Simulation summary

Compound  System  Method  Mean in-plane Born effective charge of Al (plane normal to c) [e]  Mean c-axis Born effective charge of Al [e]  Mean in-plane Born effective charge of Hf (plane normal to c) [e]  Mean c-axis Born effective charge of Hf [e]  Mean in-plane Born effective charge of Sr (plane normal to c) [e]  Mean c-axis Born effective charge of Sr [e]
wurtzite-type AlN with strontium substituted on 12.5% and hafnium on 12.5% of the cation sites  fully relaxed, single Al36Sr6Hf6N48 SQS  r²SCAN+rVV10  2.62  2.73  3.52  3.85  2.28  2.27